Computed values

With HSE, we obtain for W on Mo's site beside O on S's site in free-standing monolayer 2H-MoS2 (remark: a lower bound, as the guest's own compounds aren't counted; not checked against measurements) a formation energy when neutral (Mo-rich, with W from bcc W and O from O2 gas) of -2.39 eV and a formation energy when neutral (S-rich, with W from bcc W and O from O2 gas) of -3.85 eV.